| Formula | System | Functional | Remark | Result |
|---|---|---|---|---|
| Si(111):H with one H per top Si | etch step (*Si)GeH3 → *SiH + GeH2(g) (GeH2 leaving), lateral cell area of 1.15 nm² | ωB97M-V//r2SCAN+rVV10 | r2SCAN+rVV10 missed its lab check on barriers; a lower path may exist; the products lie above the transition state; the saddle covers only part of the step | activation barrier 1.57 eV; overall barrier (largest rise from any state to a later one, desorption included) 2.04 eV |
| amorphous SiO2 with 4.1 Si-CH3 per nm² | etch step (*O)3Si(CH3) + H2O(g) → (*O)2Si(CH3)(OH) + *OH (H2O breaking the Si-O back bond), at the Si that starts bonded to O at 1.61, O at 1.64, O at 1.66 and C at 1.84 Å, whose 1.66 Å bond breaks, 1.45 nm² cell | HSE06-D3(BJ)//r2SCAN+rVV10 with a CCSD(T) cluster correction | r2SCAN+rVV10 missed its lab check on barriers; may include the release of crowding strain; one patch of a glass that a learned potential made; one site of one small amorphous model | activation barrier (from the adsorbed state) 1.80 eV; transition-state energy (relative to the separated reactants) 1.41 eV; reverse barrier 2.42 eV |